First-principles data

| crystal | case | theory | remark | result |
|---|---|---|---|---|
| hydroxylated monoclinic HfO2(001), with 7.6 bridging OH per nm² | reaction O-H* + GaMe3 → O-GaMe2* + CH4 (first ligand exchange), slab area 1.06 nm² per cell | r2SCAN+rVV10 | not checked against measurements | reactant adsorption energy (negative if bound) -1.21 eV; ΔE from infinitely separated reactants to infinitely separated products -1.26 eV; reaction energy from separated reactants to separated products at the most favorable site found -2.12 eV; reaction energy from isolated reactants to adsorbed products (before desorption) -1.45 eV; energy required to desorb the gaseous product 0.19 eV |
| a-GaZnO (Ga:Zn = 2:1) | O atom (bonded to 1 Ga and 2 Zn at 1.80 to 1.93 Å) (the 2nd highest in coupling of 3 such), defect-free, melt-quenched sample 2 | DFT-r2SCAN | such values missed their lab check; a learned potential made the glass | ¹⁷O quadrupole coupling C_Q (eQV_zz/h) 5.58 MHz; electric field gradient asymmetry parameter 0.41 |